{"formula": "(110) surface of germanium with one H atop every top-layer Ge atom", "case": "etch step (*Ge)(*GeH)2GeCl + Cl2(g) → (*GeH)2GeCl2 + *GeCl (Cl2 breaking the Ge-Ge back bond), 1.36 nm² supercell", "xc": "r2SCAN+rVV10", "length of the new Ge-Cl bond in the product (shorter of two) [Å]": 2.20, "length of the new Ge-Cl bond in the product (longer of two) [Å]": 2.21}